Ag8Se (space group I4/mmm); r²SCAN; free-carrier plasma frequency 3.93 eV; √⟨v_F²⟩ 6.74 ×10⁵ m/s; λ × ρ0 23.0 ×10⁻¹⁶ Ω m²; plasma frequency along the direction where it is lowest 3.80 eV; maximum plasma frequency 3.99 eV; figure of merit ρλ along the optimal transport axis 21.9 ×10⁻¹⁶ Ω m²
tetragonal Ti2PdSn (space group #139); r²SCAN; Sn 5p electron count per atom (filled states) 3.1; centre of gravity of the occupied Sn 5p states with respect to the Fermi energy -3.29 eV